Computed values

| Compound | Symmetry | System | Method | Remark | Result |
|---|---|---|---|---|---|
| C14 YOs2 | P6_3/mmc, #194 | - | rSCAN | - | mean density of states in a window of roughly ±0.4 eV centred on E_F 0.865 states/eV per atom |
| rhombohedral Ti2RhN | R-3m, #166 | (11-20) surface plane, 5.8 Å thick | HISS | - | mean density of states in a window of roughly ±0.2 eV centred on E_F 0.541 states/eV per atom |
| orthorhombic MgAgO2 | Cmmm, #65 | - | DFT (PBEsol) | - | atomic volume 11.7 Å3/atom |
| triclinic Nb4Ru5Ir | P-1, #2 | (100) surface plane, 8.9 Å thick | r2SCAN meta-GGA | - | surface formation energy 2.46 J/m2 |
| cubic PdSe2 | - | lead-for-palladium substitution, substituted fraction x = 1/8 | r2SCAN meta-GGA | - | substitutional energy 0.49 eV |
| monoclinic CdAl4As4S | Cm, #8 | - | PBEsol+D3(BJ) | - | directional harmonic mean hole mass ⟨1/m_h*⟩⁻¹ 0.267 m_0 |
| cubic InN | - | chromium-for-indium substitution, substituted fraction x = 1/16 | DFT-LDA | doubtful: it includes the strain energy of another functional's geometry | substitutional energy -0.02 eV |
| tetragonal CuGeP2 | I-42d, #122 | - | PET-OMAD-S (machine-learned potential) | without LO-TO splitting | highest-frequency Γ mode without LO–TO splitting 360 1/cm |
| triclinic HfPtSe3Te | P1, #1 | - | MGGAC | - | calculated VBM–CBM gap 0.00 eV |
| HfMoCN | P31m | Bi substituting for Mo (3-fold site), 1 in 9 | HSE06 hybrid DFT | - | mean density of states in a window of roughly ±0.4 eV centred on E_F 0.224 states/eV per atom |
| orthorhombic La3Pd2Pt2Ga4 | Immm, #71 | - | r2SCAN meta-GGA | - | v_L (polycrystal) 3.548 km/s; speed of sound (shear waves, polycrystal) 1.380 km/s; elastic Debye temperature θ_D 167.7 K |
| orthorhombic IrCuAl2 | Cmme, #67 | neutral aluminum on the copper site, pure-element reservoirs, 32-atom supercell | vdW-DF2 | - | defect formation enthalpy ΔH_f 1.16 eV |